Calculated properties

bond scission of adsorbed CH2C(C)OH that gives CHC(C)OH* and H* on iridium (100) by harmonic transition-state theory on RPBE//rev-vdW-DF2 → log10(kf/s⁻¹) at 200 °C 7.2, log10(kf/s⁻¹) at 300 °C 8.1, log10(kf/s⁻¹) at 400 °C 8.8, log10 of the reverse rate constant in s⁻¹ at 300 °C, per site at unit coverages 5.7